DFT results

the reaction (CH3)2NNH2* → CH3N(CH2)NH2* + H* on Ru(0001) by harmonic transition-state theory on optB88-vdW//rev-vdW-DF2 (remark: the same calculation in rev-vdW-DF2 missed its lab check on barriers) → log10 k_fwd (s⁻¹) at 200 °C 7.0, log10 k_fwd (s⁻¹) at 300 °C 7.9, log10 k_fwd (s⁻¹) at 400 °C 8.6, 300 °C reverse rate constant per site at unit coverages, log10(k/s⁻¹) 3.9, log10 of the reaction probability per gas-surface collision at 300 °C 0.0
an N dangling bond (backed by two Si) near the interface of Si3N4 on Si(001), 1.6 Å into the amorphous Si3N4 from interface 2, total charge 0, reaction: N-H → bare N + H in a nearby bond by HSE06 + transition-state theory with a kT/h prefactor (remark: one path at one site in one model; the atom ends bonded to another, not bare; not checked against measurements) → log10 k_r (s⁻¹, ZPE-corrected, T = 125 °C) 1.0, log10 k_r (s⁻¹, ZPE-corrected, T = 400 °C) 6.1
gas-phase reaction RhCp(vtms)(CO) → RhCp(CO) + SiMe3(vinyl), vtms: vinyltrimethylsilane by CCSD(T)//PBE0-D3(BJ) (remark: not checked against measurements; a ground state's spin is unsure) → bond strength as the dissociation enthalpy at T = 298 K 215.4 kJ/mol
atomic O adsorbate/CoAl(110) (mixed Al/Co termination) by rev-vdW-DF2 (remark: this method missed its lab check) → reaction energy of formation from gaseous H2O and gaseous H2 -0.77 eV
hexagonal cadmium sulfide, gallium substitutional on cadmium by r²SCAN+rVV10 → minimum Ga–S interatomic distance in charge state +1 2.30 Å, off-center distance of the Ga dopant, charge state +1 0.01 Å
Ga–N bond rupture by aqueous H3PO4 attack on the [Ga(OH)3–NH2]⁻ cluster used to model GaN in alkali, extra explicit waters: 3, etchant: 1 M, path: new group binds to the metal first by r²SCAN-D4/SMD//B3LYP-D4 (remark: this method missed its lab check; includes the metal's uptake of water; the metal may hold too few waters) → relative Gibbs energy of the pre-reactive complex (25 °C, separated reactants as zero) -96.8 kJ/mol, Gibbs free energy of the first transition state (Ga-O bond formation) relative to the separated reactants at 25 °C -87.1 kJ/mol, G(intermediate) − G(separated reactants) at 25 °C (bond intact, new non-aqua ligand on the metal) -110.6 kJ/mol, Gibbs free energy change ΔG on going from the separated reactants to the second TS (Ga–N scission) at 25 °C -78.2 kJ/mol, Gibbs free energy of the product complex relative to the separated reactants at 25 °C -110.2 kJ/mol
isolated neutral Zr–Re atom pair, lowest potential curve found, separated-atom asymptote set to zero by scalar-relativistic MP2 (remark: not checked against measurements) → interaction energy at a separation of 0.7 Å 1034.5 eV, interaction energy at a separation of 0.8 Å 613.3 eV, interaction energy at a separation of 0.9 Å 366.0 eV, interaction energy at a separation of 1 Å 219.1 eV
regular As-As bond near the Al2O3/As-terminated In0.5Ga0.5As(001) interface, 1.2 Å into the In0.5Ga0.5As from interface 1, the upper As-terminated (001) face of In0.5Ga0.5As against Al2O3, total charge 0, reaction: among the atoms of As-As + HF, a step that breaks As-As, Al-O and F-H and forms As-As, As-H, Al-F and Al-F by HSE06 (remark: one path at one site in one model; a more direct path may be much lower; an end point may not be fully relaxed; not checked against measurements) → E_TS − E_IS 0.28 eV, barrier height for the reverse reaction 1.77 eV
fcc Rh(111) / 6 atomic planes of Ta-terminated anti-CdI2-type Ta2N(0001) / fcc Rh(111) junction, lowest layer named first, shared in-plane supercell holding 4:3:4 surface cells, peak strain 0.6%, angle between close-packed rows across the lower interface 30°, across the upper 30°, metal on both sides oriented alike by r²SCAN (remark: this method missed its lab check; an idealized interface; it has moments that may be an artifact) → interface work of adhesion, Ta2N/top Rh 5.75 J m⁻²
titanium disilicide (space group Fddd), (113) surface plane, outer planes as cut: Ti/Ti/Si/Si at depths of 0.0/0.6/0.8/1.4 Å, axes: 4.8 × 8.3 × 8.5 Å by RPBE//rev-vdW-DF2 (remark: not checked against measurements) → E_surf (at mid-range chemical potentials) 2.37 J m⁻²
formation of SiH(OH)(NH2)2 and SiH4 from SiH(NH2)2(SiH3) and H2O in aqueous solution, purely implicit solvation in pure water, undissociated molecules at 1 M by LC-ωPBE-D3(BJ)/SMD//B3LYP-D4 (remark: checked against only a few measurements) → reaction free energy at 25 °C -111.6 kJ/mol
HF-mediated Si–N bond scission in the SiCN model cluster Si(CH3)2(NH2)-NHSiH3 in water, 3 added explicit waters, c(etchant) = 1 mol/L, along the associative path by ωB97M-V/SMD//B3LYP-D4 (remark: this method missed its lab check; the change with temperature is unreliable; probably overstates the barrier, as another protonated group would leave first; ωB97M-V's Si-N barriers are far below those from measured etch rates) → effective activation Gibbs energy at 80 °C (maximum rise above the lowest preceding minimum, reactants included) 58.9 kJ/mol, decadic logarithm of the Eyring–Polanyi rate per bond in s⁻¹ at 80 °C with etchant at 1 mol dm⁻³ 4.2
gas-phase dissociative ionization e⁻ + GeH3(vinyl) → GeH3⁺ + C2H3 + 2 e⁻ by r²SCAN-D4//ωB97X-D3(BJ) (remark: not checked against measurements) → E_th (thermochemical, 0 K) 11.52 eV
amorphous In-Zn oxide (In:Zn = 1:5), Zn atom (bonded to 4 O; 3.07 Å from the defect) at an O vacancy holding one H (charge +1; as H on metal; the missing O was bonded to 1 In and 3 Zn; nearest metals Zn at 1.9 Å, Zn at 2.0 Å, In at 2.4 Å, Zn at 2.8 Å and Zn at 3.1 Å) by r²SCAN (remark: not checked against measurements; a learned potential made the glass; without the cell's charged background, about 0.2 eV higher per unit of positive charge; with the core hole its sign may differ) → initial-state Zn 1s core-level binding energy shift relative to the Zn average in the defect-free film 0.15 eV, initial-state contribution to the Zn 1s binding energy shift, referenced to the same atom with no defect present 0.00 eV
gas-phase dissociative ionization e⁻ + ZrMeF3 → ZrMeF2⁺ + F + 2 e⁻ by CCSD(T)//ωB97X-D3(BJ) (remark: not checked against measurements) → E_th (thermochemical, 0 K) 14.21 eV
aqueous-phase scission of the Si-O linkage by HF2⁻ in the Si(CH3)(OH)2-OSiH3 cluster representing an organosilicate low-κ dielectric, 3 added explicit waters, c(etchant) = 1 mol/L, along the associative path by PBE0-D3(BJ)/SMD//B3LYP-D4 (remark: this method missed its lab check) → effective activation Gibbs energy at 25 °C (maximum rise above the lowest preceding minimum, reactants included) 62.1 kJ/mol, decadic logarithm of the Eyring–Polanyi rate per bond in s⁻¹ at 25 °C with etchant at 1 mol dm⁻³ 1.9